Simulation summary

Mg4AgCu (space group I422, no. 97) by BLYP → formation enthalpy -0.19 eV atom⁻¹
RbLiTe (space group P4/nmm, no. 129) by PET-OMat-S (machine-learned potential) → formation enthalpy -1.07 eV atom⁻¹
ScCo2In (space group Fm-3m, no. 225) by RPA@PBEsol (remark: doubtful: it includes the strain energy of another functional's geometry) → formation enthalpy -0.23 eV atom⁻¹
Na2ZnSiS4 (space group I-4) by rSCAN (remark: doubtful: it includes the strain energy of another functional's geometry) → formation enthalpy -1.13 eV atom⁻¹
CaAgYZn (space group P4mm) by LAK (remark: doubtful: it includes the strain energy of another functional's geometry) → formation enthalpy -0.25 eV atom⁻¹
Cu3BS4 (space group I-42m, no. 121) by MACE-MPA-0 (machine-learned potential) → formation enthalpy -0.31 eV atom⁻¹
LiYAuIn (space group F-43m, no. 216) by r²SCAN → formation enthalpy -0.74 eV atom⁻¹
TiRuGa (space group P-62m, no. 189) by HSE06 → formation enthalpy -0.69 eV atom⁻¹
BaGa2Se2Te2 (space group Cccm, no. 66) by r²SCAN → formation enthalpy -1.10 eV atom⁻¹
HfScCu (space group P4/mmm, no. 123) by r²SCAN+rVV10 → formation enthalpy -0.08 eV atom⁻¹
CsRb2BiF6 (space group R3) by r²SCAN → formation enthalpy -2.82 eV atom⁻¹
ZnInGaSe4 (space group I-4, no. 82) by r²SCAN+D3(BJ)-ATM → formation enthalpy -0.75 eV atom⁻¹
TiWNiAl (space group F-43m, no. 216) by optB88-vdW → formation enthalpy -0.08 eV atom⁻¹
Fe4PtNi (space group Cmmm) by LDA (remark: doubtful: it includes the strain energy of another functional's geometry) → formation enthalpy 0.01 eV atom⁻¹
BaSrCu4O4 (space group I-4m2, no. 119) by TM (remark: doubtful: it includes the strain energy of another functional's geometry) → formation enthalpy -1.35 eV atom⁻¹
LaMo2Si2C (space group P4/mmm, no. 123) by BEEF-vdW → formation enthalpy -0.49 eV atom⁻¹